According to LDA, Co₄W₂SiGe₃ [Amm2] (remark: doubtful: the cell and its end members may not have kept one structure) has a mixing enthalpy with respect to I4/mmm Co₂WSi₂ and I4/mmm Co₂WGe₂ of 0.461 meV per atom.
According to rev-vdW-DF2, Sr₂AgSn₅ intermetallic [I4mm] has a D(E) averaged from about 0.4 eV below to about 0.4 eV above EF of 0.410 states/eV per atom.
According to PET-OMat-S (machine-learned potential), the hafnium vanadium germanide Hf₂VGe₂ [P4/mbm] has an incompressibility of 145 GPa.
At the SCAN+rVV10 level, a (100)-oriented film of NbPt intermetallic (about 9 Å thick, with vanadium in place of the outermost niobium) shows a magnetic moment of 0.4 Bohr magnetons per atom.
According to PET-OMAD-S (machine-learned potential), a (0 1 0)-oriented surface of titanium iridium silicide Ti₂IrSi₂ [C2/m] (5.8 Å slab) has a surface energy of 2.4 J m-2.
At the PBEsol+D3(BJ) level, a (0 1 0)-oriented surface of sodium silver chloride Na₂AgCl₃ [Immm] (11.1 Å slab) shows a calculated smallest direct gap of 2.917 eV.
According to HSE, the (001) surface of IrRh2 [I41/amd] (11.4 Å film) has a calculated energy band gap of 0.0 eV.
According to LDA, a (100)-oriented film of FePd₂Cu intermetallic (t_film ≈ 8 Å, surface ∥ parent {110}_tet, Ag replacing the outermost Cu) has a work function φ of 4.9 eV.
At the rev-vdW-DF2 level, substitutional Cd on the Si site (Cd_Si) in D88 Ti₅Si₃ (on 1 of 12 sublattice sites) shows a D(E) averaged from about 0.4 eV below to about 0.4 eV above EF of 0.755 states/eV per atom.
According to PBEsol+DMFT, a neutral Nb vacancy (site 2 of 2) in ZrNb5N6 [R32] (48-atom cell) has a largest lasting magnetic moment of any d shell in the paramagnetic regime of 0.088 Bohr magnetons and a largest unscreened (instantaneous) d-shell local moment of 1.574 Bohr magnetons.
At the HSEsol level, the (11-20) surface of YTlSeTe [P-6m2] (10.5 Å film) shows a calculated energy band gap of 2.0 eV.
According to r²SCAN, substitutional P on the Si site (P_Si) (next to 1 C) in GeSi₆C [Amm2] (on 1 of 24 sublattice sites) has a D(E) averaged from about 0.4 eV below to about 0.4 eV above EF of 0.114 states/eV per atom.
According to PBEsol+DMFT, a (1 0 0)-oriented surface of yttrium niobium silicide YNbSi [I4/mmm] (5.9 Å slab) has a largest lasting magnetic moment of any d shell in the paramagnetic regime of 0.305 Bohr magnetons, a largest unscreened (instantaneous) d-shell local moment of 1.801 Bohr magnetons and a quasi-particle mass in units of the bare band mass of 1.087.
At the HSE level, the (001) surface of ZrCuSi [Pnma] (7.2 Å film) shows a work function φ of 3.3 eV.
According to GAM, ScInN2 [Pmc21] has a hole effective mass mh* harmonically averaged over directions of 1.914 mₑ, an isotropic shear modulus μ (Hill approximation) of 50.64 GPa, an E_Hill of 133.2 GPa, a Hill-averaged Poisson ratio of 0.315, a longitudinal sound speed in the polycrystalline material of 6.125 km/s and a shear sound speed (polycrystalline) of 3.183 km/s.
According to HSE12s, a neutral Hf-on-Al antisite defect (Hf_Al) in HfFePtAl intermetallic [F4̄3m] (32 atoms per supercell) has a D(E) averaged from about 0.4 eV below to about 0.4 eV above EF of 0.420 states/eV per atom, a spin polarisation near the Fermi level of -44.16 %, a total magnetic moment per cell of 23.79 Bohr magnetons and a max. atomic spin moment ms of 3.208 Bohr magnetons.